Computed values

MACE-MPA-0 (machine-learned potential) gives RuB2 (Pmmn) (-1% uniaxial strain along [001]) a strain energy of 1.690 meV atom⁻¹ and an applied uniaxial stress (σ > 0 for tension) of -6.059 GPa.

CHGNet 0.3.0 (machine-learned potential) predicts that CoWP (Pnma) (-1% [010] uniaxial strain) (remark: doubtful: it relaxed to a cell whose proportions differ from the given one's by over 8%) has a strain energy of 0.097 meV atom⁻¹ and an applied uniaxial stress (σ > 0 for tension) of -0.358 GPa.

PET-MAD-S 1.6+D3(BJ) (machine-learned potential) gives In4N3Cl3 (Cm) (under biaxial strain of +1% in the (001) plane, other dimensions fixed) a strain energy of 1.771 meV atom⁻¹ and an average in-plane stress (tensile positive) of 1.329 GPa.

LDA predicts that KAgBr2 (P-3m1) (+1.5% biaxial strain in the (0001) plane) has a strain energy of 1.885 meV atom⁻¹ and an average in-plane stress (tensile positive) of 0.744 GPa.

PET-OMat-S+D3(BJ) (machine-learned potential) predicts that Hf3ZrS4Se4 (P3m1) (+2.4% biaxial strain in the (0001) plane) has a strain energy of 11.72 meV atom⁻¹ and an average in-plane stress (tensile positive) of 3.259 GPa.

GGA-PBE gives 2H-CuInO2 (ε_biax = +1.2% in the (0001) plane) a strain energy of 2.178 meV atom⁻¹ and an average in-plane stress (tensile positive) of 2.002 GPa.

MACE-MPA-0+D3(BJ) (machine-learned potential) predicts that ordered In0.75Ga0.25Se (P3m1) (ε_biax = -0.5% in the (11-20) plane) has a strain energy of 0.271 meV atom⁻¹ and an average in-plane stress (tensile positive) of -0.304 GPa.

Stillinger-Weber (force field) gives a sheet of W2Mo2Se3STe4 (+1% biaxial strain in its plane) a strain energy of 2.435 meV atom⁻¹ and a mean in-plane stress (σxx + σyy)/2 (negative in compression) of 1.132 N/m.

Stillinger-Weber (force field) gives ordered ZnS0.625Se0.375 (P3m1) (+2% [1-100] uniaxial strain) a strain energy of 2.175 meV atom⁻¹ and an applied uniaxial stress (σ > 0 for tension) of 1.688 GPa.

MACE-MPA-0 (machine-learned potential) predicts that HfZrMoN3 (P3m1) (ε_biax = -2.4% in the (0001) plane) has a strain energy of 18.67 meV atom⁻¹ and an average in-plane stress (tensile positive) of -11.13 GPa.

GFN1-xTB (tight binding) gives ordered InP0.8Sb0.2 (I-4m2) (-2% [100] uniaxial strain) a strain energy of 2.147 meV atom⁻¹ and an applied uniaxial stress (σ > 0 for tension) of -1.248 GPa.

GGA-PBE gives bcc W (ε_biax = +2% in the (001) plane) (remark: doubtful) a strain energy of 20.56 meV atom⁻¹.

r2SCAN+D3(BJ) predicts that ordered W0.25Mo0.75S2 (Imm2) (-2% [001] uniaxial strain) has a strain energy of 5.212 meV atom⁻¹ and an applied uniaxial stress (σ > 0 for tension) of -4.655 GPa.

bond-order (force field) gives ordered CdSe0.25Te0.75 (R3m) (under biaxial strain of +3% in the (10-10) plane, other dimensions fixed) a strain energy of 15.75 meV atom⁻¹ and an average in-plane stress (tensile positive) of 2.451 GPa.

r²SCAN predicts that ordered In0.75Ga0.25N (Pm) (under biaxial strain of +2% in the (001) plane, other dimensions fixed) has a strain energy of 11.23 meV atom⁻¹ and an average in-plane stress (tensile positive) of 6.245 GPa.

r²SCAN predicts that Ag3PS4 (Pmn21) (+3.6% biaxial strain in the (001) plane) (remark: doubtful) has a strain energy of 13.81 meV atom⁻¹.